When the Co2MoB4(001) surface (Immm, #71) (6.2 Å slab) is calculated with DFT (r2SCAN), the mean distance to the nearest neighbour is 1.927 Å, the distance between the film's outermost nuclei is 4.436 Å and the shortest distance between two atoms is 1.795 Å.
When the tetragonal tungsten silicide(001) surface (15.6 Å slab) is calculated with DFT (PBEsol), the surface energy is 2.83 J/m².
We ran PBE+D3(BJ) on the 3R-copper indium oxide(11-20) surface (9.9 Å slab) and found that its electron affinity is 4.22 eV.
We ran DFT (r2SCAN) on a neutral Nb vacancy (next to 4 As and 2 P) in TaNb3AsP3 (Pmm2) (32-atom cell) and found that its density of states within about 0.4 eV of the Fermi level is 0.388 states/eV per atom.
When W2SnHfO10 (Pm, #6) is calculated with PET-MAD-S 1.6 (machine-learned potential), the volume is 12.9 Å³ per atom.
We ran DFT-LDA on B2PN (P-4m2, #115) and found that its energy of formation is -0.49 eV per atom.
When MoW3S4Te3Se (Pm, #6) is calculated with rev-vdW-DF2, the energy of formation is -0.58 eV per atom.
We ran HSE06@PBE on an isolated sheet of AlAuSe2 (Pmn21, #31) (2 ML) and found that its ionization potential is 5.22 eV.
We ran hybrid DFT (HSE06) on AlRhRuTi (P4mm, #99) and found that its calculated band gap is 0.00 eV.
We ran PBE+D3(BJ) on a neutral vacancy on the Rb sublattice in Ga2RbCsS4 (C2, #5) (pure-element reservoirs, 32-atom supercell) (remark: doubtful: it includes the strain energy of another functional's geometry) and found that its defect formation energy is 3.85 eV.
We ran DFT (r2SCAN) on the G-phase Al12Mn(001) surface (7.4 Å slab) and found that its density of states within about 0.2 eV of the Fermi level is 0.372 states/eV per atom.
When FeNiB2 (P21/m) is calculated with vdW-DF-cx, the density of states within about 0.2 eV of the Fermi level is 0.391 states/eV per atom.